crystal & case & method & remark & result \\
\hline
V_As–F pair near the Al2O3/In0.5Ga0.5As(001) heterointerface, cation-terminated substrate & 4.9 Å inside In0.5Ga0.5As from interface 1, the cation-terminated top In0.5Ga0.5As (001) surface capped by Al2O3 & HISS & one site in one model; shallow levels aren't counted; includes a wider rearrangement of the stack & stable charge with the Fermi level at the VBM of In0.5Ga0.5As 2 e; stable charge with the Fermi level at the CBM of In0.5Ga0.5As 0.00 e \\
amorphous Ga-Zn oxide (Ga:Zn = 2:1) & defect-free, quenched sample 6 & LAK ΔSCF on r²SCAN geometries & such values missed their lab check; a learned potential made the glass & change in the mean binding-energy difference O 1s less Ga 2p (relative to crystalline β-Ga2O3) -0.10 eV; change in the mean binding-energy difference O 1s less Zn 2p (relative to crystalline ZnO) 0.05 eV \\